monoclinic SnCdO$_2$ [Pm, no. 6] | PBE+D3(BJ) | mean distance between the cadmium site and the 4 closest atoms: 2.309 Å
monoclinic cadmium germanium nitride (CdGeN$_2$) [P2$_1$/c, no. 14] | DFT-PBE | mean distance between the cadmium site and the 4 closest atoms: 2.270 Å
monoclinic Cd$_2$SSe [Cm, no. 8] | DFT-PBEsol | mean distance between the cadmium site and the 4 closest atoms: 2.582 Å